First-principles data

We ran one-shot HSE06 on r2SCAN+rVV10 orbitals and geometries on a free-standing (110) film of 10 cation layers cut from rock salt (Fm-3m) MgO (2×2 cell, with 1 H2O taken up on each face per 50 Å² cell) (remark: not checked against measurements) and found that its energy relative to the bulk rock salt (Fm-3m) phase and free H2O at 0 K is 248.8 meV per cation.